[HSE06 ΔSCF] As-terminated In0.5Ga0.5As(001) capped with Al2O3, As atom (bonded to 1 H at 1.50 Å, 1 Al at 2.45 Å, 1 Ga at 2.52 Å and 1 In at 2.65 Å; bonded to the added H; 1.4 Å into the In0.5Ga0.5As from the interface) at a regular As-As bond with added 2 H (charge 0; 1.2 Å into the In0.5Ga0.5As from the interface) in a stack (remark: atoms' shifts narrowly missed their lab check; one small model of the interface; the alloy is an ordered stand-in; atoms move off their sites): As 3d core-level shift relative to the same atom in the defect-free structure = 0.29 eV